## (110) Co2P2O7 surface (space group C2/m), 10.0 Å thin film
r2SCAN results
surface energy per unit area: 0.47 J m⁻²

## (010) Pd6ZnIn5 surface (space group C2/m), 6.8 Å thin film
PBEsol results
surface energy per unit area: 0.91 J m⁻²

## (110) CoPt4 surface (space group I4/m), 4.3 Å thin film
PBEsol results
surface energy per unit area: 2.56 J m⁻²

## (010) ZrTiN2 surface (space group C2/m), 7.8 Å thin film
PET-OMAD-S (machine-learned potential) results
surface energy per unit area: 2.81 J m⁻²